Simulation summary

C2H6Zn [P21/c], at 8 GPa / GW (G0W0@r²SCAN) / calculated minimum direct band gap: 6.386 eV
hemusite (Cu<sub>6</sub>MoS<sub>8</sub>Sn), at 2 GPa / AM05 / calculated minimum direct band gap: 0.820 eV
NiO<sub>8</sub>Pt<sub>3</sub> [P-3m1], +1.5% biaxial strain in the (0001) plane / r²SCAN / calculated minimum direct band gap: 0.903 eV
PdSeBr [C2/m], on the lattice of PdSBr / HSE06 / calculated minimum direct band gap: 1.907 eV
ordered MgSn<sub>0.5</sub>Si<sub>0.5</sub>N<sub>2</sub> [I-42m] / HSE06 / calculated minimum direct band gap: 3.271 eV / optical transition energy (median): 9.002 eV
ordered Zr<sub>0.75</sub>Ti<sub>0.25</sub>O<sub>2</sub> [I-42m] / revM06 / calculated minimum direct band gap: 7.434 eV
ordered CdSe<sub>0.25</sub>S<sub>0.25</sub>Te<sub>0.5</sub> [Aem2] / HSE06 / calculated minimum direct band gap: 1.449 eV / hole effective mass (harmonic mean over directions): 0.309 m_e
Cs3NaTe4 [Immm], +0.8% uniaxial strain along [001] / B1WC / calculated minimum direct band gap: 1.669 eV
Cd2Zn3S2Te3 [R3m], -2% biaxial strain in the (0001) plane / r²SCAN / calculated minimum direct band gap: 0.334 eV
CFC-12 [Fdd2], at 1 GPa / r²SCAN+D3(BJ) / calculated minimum direct band gap: 6.112 eV
C6F6 [P21/c] / rVV10 / calculated minimum direct band gap: 3.096 eV
Pb3SnSe3Te [Amm2] / HSE06 / calculated minimum direct band gap: 0.208 eV